Computed values

compound	space group	system	functional	remark	result
3C-silicon carbide	-	antimony dopant on a carbon site (Sb_C), 1×10²⁰ cm⁻³ of defects in the +1 charge state, neglecting phonon-carrier scattering	r2SCAN + T-matrix and Boltzmann transport	this method missed its lab check on dopants that give free carriers; may not be converged in the phonon mesh	κL (300 K, defect mass perturbation only) 193 W/m-K
e + TiCl3(NC4H8) → Cl + TiCl2(NC4H8)+ + 2e (dissociative ionization, gas phase)	-	ligand: pyrrolidino	B2GP-PLYP-D3(BJ)//ωB97X-D3(BJ)	not checked against measurements	thermodynamic threshold energy at 0 K 11.52 eV
rutile TiO2 with 4 interstitial H and 1 Ti vacancy in 8 formula units	-	lowest-energy configuration found, relaxed to zero stress, space group P1, parent rutile axes with a ≤ b	PBEsol	the same calculation in PBEsol on the r2SCAN+rVV10 structure missed its lab check	optical dielectric constant along the a axis 6.13; relative permittivity at optical frequencies for E ∥ b 6.12; cc component of the high-frequency dielectric tensor ε∞ 6.98
the gas-phase ion-pair formation e⁻ + Me2CO → CH3C(O)CH2⁺ (rearranged) + H⁻ + e⁻	-	parent molecule: acetone	ωB97M-V//ωB97X-D3(BJ)	not checked against measurements	thermodynamic threshold energy at 0 K 10.05 eV
EtOH adsorbed on Si(100)-(2×1), with one Cl on each dimer atom	-	intact molecule, surface coverage 0.85 nm^-2	HSE06-D3//r2SCAN+rVV10	not checked against measurements	binding energy to the surface (negative if bound) -0.23 eV
neutral Mn atom interacting with a neutral Te atom in vacuum	-	lowest-lying state found, taken as positive with the positive pole at Te	scalar-relativistic r2SCAN	-	dipole moment function μ(R) at R = 1.3 Å -0.10 D; dipole moment function μ(R) at R = 1.4 Å -0.81 D; dipole moment function μ(R) at R = 1.5 Å -1.77 D; dipole moment function μ(R) at R = 1.6 Å -2.29 D; dipole moment function μ(R) at R = 1.8 Å -3.12 D; dipole moment function μ(R) at R = 2 Å -3.91 D
anatase-phase TiO2 with 2 Ti replaced by Sb and 2 O replaced by N in a cell of 8 formula units	-	most stable of the configurations tested, unstressed	LDA	the same calculation in r2SCAN+rVV10 missed its lab check; these methods wrongly put other TiO2 phases below rutile	relative phase energy E − E(rutile) 22.6 meV per formula unit
baddeleyite-type hafnia	-	boron dopant on a hafnium site (B_Hf), charge 0, spin 1/2, about C1 symmetry, nucleus: Hf with 7 O at 2.03 to 2.25 Å, 4.22 Å from the atom with the most spin	DD-PBE0 on HSE06 geometries	-	N↑ − N↓ in the atom's Voronoi cell 0.009 electrons
TiN(111) with a full layer of O in place of the next N layer, with adsorbed XeF2	-	intact molecule, surface coverage 1.08 nm^-2	rev-vdW-DF2	not checked against measurements; an idealized termination; at best metastable, as a reacted form is lower in r2SCAN+rVV10	binding energy to the surface (negative if bound) -0.23 eV
gas-phase ion-pair formation e⁻ + ZrCp(NH2) → ZrCp⁺ + NH2⁻ + e⁻	-	-	B2GP-PLYP-D3(BJ)//ωB97X-D3(BJ)	not checked against measurements	thermodynamic threshold energy at 0 K 9.21 eV
monoclinic Hf0.5Zr0.5O2, space group P21/c, with Ce substituted on 6.25% of the cation sublattice	-	polar-phase (001) in-plane lattice, ε∥ = -2%, this phase in its lowest-energy epitaxial orientation, single quasirandom Hf15Zr15Ce2O64 supercell	PBEsol	not checked against measurements	average clamped static dielectric constant 19.4; static εzz at fixed strain, z along the film normal, the long axis along z and the twofold axis normal to z 16.6; average high-frequency dielectric constant ε∞ 5.31; smallest principal component of the clamped static dielectric tensor 16.4; ε2^S (static, ε1^S ≤ ε2^S ≤ ε3^S, principal values) 20.2; greatest principal value of the static relative permittivity tensor at zero strain change 21.5
perovskite modification of SrTiO3	-	(001) film at +0.5% biaxial strain, space group Ima2, pseudocubic axes a ≤ b	PBEsol on r2SCAN+rVV10 geometries	not checked against measurements; its symmetry isn't settled	⟨Z*aa⟩ of Sr 2.56 e; mean strontium dynamical effective charge along the b axis 2.56 e; mean Sr Born charge Z* parallel to the c axis 2.53 e; ⟨Z*aa⟩ of Ti 6.91 e; mean titanium dynamical effective charge along the b axis 6.91 e; mean Ti Born charge Z* parallel to the c axis 7.23 e
Mo(110), with half a layer of O in threefold hollows (2×1)	-	C atom (bonded to 3 H and O) of intact adsorbed SiMe3(OMe), coverage 0.89 per nm²	r2SCAN on r2SCAN+rVV10 geometries	at best metastable, as a reacted form is lower	atoms-in-molecules (AIM) charge on C in the ground state 0.41 e; Bader atomic charge q(C) in the core-hole final state, hole charge counted -0.63 e; Bader electron gain ΔN of the adsorbate in response to core ionization (overestimates the transferred charge) 0.35
SiO2 (amorphous, free surface OH: 1.4 nm⁻²)	-	etch step (*O)2SiF2 + HF(g) → (*O)SiF3 + *OH (HF breaking the Si-O back bond, with a neighbouring group of the surface as the proton's relay; once the site has reacted with 1 HF), at the Si atom initially bonded to two F (1.58, 1.58 Å) and two O (1.59, 1.60 Å), 1.60 Å bond cleaved, 1.45 nm² surface cell	HSE06-D3(BJ)//r2SCAN+rVV10 with a CCSD(T) cluster correction	r2SCAN+rVV10 missed its lab check on barriers; one patch of a glass that a learned potential made; one site of one small amorphous model; other bonds change too; the surface is metastable, as it has a lower form	E_act (adsorbed reactants → TS) 1.54 eV; transition-state energy minus the sum of the isolated reactant energies 1.16 eV; overall energy barrier (largest rise from any state to a later one) 1.54 eV
La4Sb3	I-43d	r2SCAN structure	r2SCAN with spin–orbit coupling + Boltzmann transport with a constant mean free path	the same calculation in r2SCAN missed its lab check; without dispersion, so weakly bound layers or chains may lie too far apart; the mean Hall coefficient's sign depends on the scattering that is assumed	ordinary RH (295 K, B → 0) -1.97 ×10⁻¹⁰ m³/C
gaseous trimethyl(pyrrolidino)silane (SiMe3(NC4H8))	-	N atom (bonded to 2 C and Si), free molecule	PBEsol ΔSCF on r2SCAN+rVV10 geometries	-	nitrogen 1s ionisation energy referred to the vacuum level and calibrated against one measured line 403.50 eV; shift in N 1s core ionisation energy relative to nitrogen attached to 3 H in NH3 gas -2.02 eV
amorphous In-Zn mixed oxide with a molar In-to-Zn ratio of 1:3	-	O atom (bonded to 1 In and 2 Zn; to 1 In and 3 Zn without the defect; 3.04 Å from the defect) at an O vacancy holding two H (charge 0; as two H on metals; the missing O was bonded to 3 In and 1 Zn; nearest metals In at 2.1 Å, Zn at 2.1 Å, In at 2.2 Å, In at 2.6 Å and Zn at 2.9 Å)	r2SCAN	not checked against measurements; a learned potential made the glass; with the core hole its sign may differ	O 1s BE shift (initial state only) vs. mean O BE of the defect-free film -0.03 eV; change in the atom's initial-state O 1s binding energy on introducing the defect -0.01 eV
gaseous [AlMe2(OiPr)]2	-	-	PBE0-D3(BJ)	-	μ 0.08 D; HOMO energy, E_HOMO -6.90 eV; calculated H-L gap 6.58 eV; E_ZPVE 898.6 kJ mol⁻¹; absolute entropy at 298 K (standard state) 652 J/(mol K); harmonic wavenumber of the strongest infrared band 716 cm-1
adsorbed Cu cluster of size n = 3 on Ru(0001)	-	most favorable adsorption geometry found, cluster unreacted with the surface	RPBE	the same calculation in r2SCAN+rVV10 missed its lab check	energy gain per atom on clustering of isolated adatoms (positive if clustering is favorable) 0.14 eV; E_detach (one atom to an isolated adatom) 0.28 eV; formation energy per metal atom (reference: bulk metal) 0.11 eV; binding energy per atom relative to free atoms (positive = bound) 2.93 eV
the reaction Rh(C2H4)F5* → RhF5* + C2H4* on Rh(111)	-	-	r2SCAN+rVV10//rev-vdW-DF2	the same calculation in rev-vdW-DF2 missed its lab check; the energy of spin polarization is rev-vdW-DF2's; the slab's lower magnetic state isn't used	activation energy (Ea) relative to the adsorbed reactant state 1.48 eV
lead(II) telluride (PbTe)	Fm-3m	glide on (111) with slip vector 1/2[1-10]	LDA on r2SCAN geometries	not checked against measurements; the crystal is soft or unstable, so it depends on the cell's height	γus (normal relaxation only) 617 mJ/m²
a single H adatom on Co(0001)	-	-	transition-state theory on r2SCAN+rVV10 with RPBE's prefactor	this method missed its lab check on barriers	hopping rate per path in the easiest direction at 25 °C 1.9e+10 s⁻¹; hopping rate per path in the easiest direction at 100 °C 7.5e+10 s⁻¹; hopping rate per path in the easiest direction at 250 °C 3.5e+11 s⁻¹; hopping rate per path in the easiest direction at 400 °C 8.5e+11 s⁻¹
layered hexagonal (held flat) Al0.67Sc0.33N with compensating vacancies on 4.17% of the cation sites and compensating vacancies on 4.17% of the N sites	-	stress-free, one quasi-random Al30Sc16N46 cell	r2SCAN+rVV10	-	V per cation 21.89 Å3; c/a axial ratio 1.243
(Zn, Ta)-codoped GaN in the rocksalt structure (4.17% and 2.08% of cation sites, respectively)	-	0 GPa, Ga45Zn2TaN48 quasirandom supercell, single configuration	r2SCAN+rVV10	-	V per cation 18.82 Å3